{"compound": "bismuth niobate(110) slab", "space_group": "C2/c", "method": "r²SCAN", "surface energy per unit area [J/m2]": 0.5}
{"compound": "Ti4GeN3", "space_group": "P63/mmc", "system": "(10-12) surface", "method": "r²SCAN+rVV10", "surface energy per unit area [J/m2]": 2.2}
{"compound": "ordered Nb3Sn0.25Ge0.75(111) slab", "space_group": "Fm-3", "method": "r²SCAN", "surface energy per unit area [J/m2]": 1.9}
{"compound": "strontium titanate(310) slab", "space_group": "Ima2", "method": "r²SCAN", "surface energy per unit area [J/m2]": 1.2}
{"compound": "Tl2Au4S3(101) slab", "space_group": "Pmmn", "method": "r²SCAN", "surface energy per unit area [J/m2]": 0.3}
{"compound": "Pb2Bi2Ti4O13(301) slab", "space_group": "Imm2", "method": "r²SCAN", "surface energy per unit area [J/m2]": 0.7}
{"compound": "Cs3(P2O2F10)(PF6)", "space_group": "P-1", "system": "(001) surface", "method": "r²SCAN", "surface energy per unit area [J/m2]": 0.1}
{"compound": "ordered Ge0.25Si0.75C(100) slab", "space_group": "P-4m2", "method": "r²SCAN", "surface energy per unit area [J/m2]": 3.1}